Hf2Zr2CN3 (P-3m1), neutral zirconium vacancy (V_Zr), 32-site supercell, all Δμ = 0 relative to the elemental phases; SevenNet-l3i5 (machine-learned potential); E_f 4.0 eV
α-Ta2C (P-3m1), (11-20) surface, 7.7 Å film; DFT-PBEsol; density of states N(E) averaged over approximately E_F ± 0.2 eV 0.630 states/eV per atom
Ta2MoCN2 (010) surface (Amm2), film thickness 18.2 Å; DFT-PBEsol; E_vac − E_F 4.4 eV
ordered In0.5Ga0.5P0.5Sb0.5 (11-20) surface (P3m1), film thickness 6.3 Å; DFT-PBEsol; conduction band minimum below the vacuum level 4.5 eV
ordered Ga0.8Al0.2Sb0.4As0.6 (Cm); DFT-r2SCAN; avg. distance from Sb to its 4 NNs 2.625 angstrom; avg. distance from As to its 4 NNs 2.481 angstrom
PbAs2O6 (P-31m); DFT (LDA); heat of formation -1.4 eV per atom
SnCu, (10-10)-oriented film, thickness ~7 Å, Ta replacing the outermost Sn atoms; DFT-PBE; density of states N(E) averaged over approximately E_F ± 0.2 eV 1.101 states/eV per atom
Sc2SeS2, 2D sheet; DFT-PBEsol; ionisation energy 6.4 eV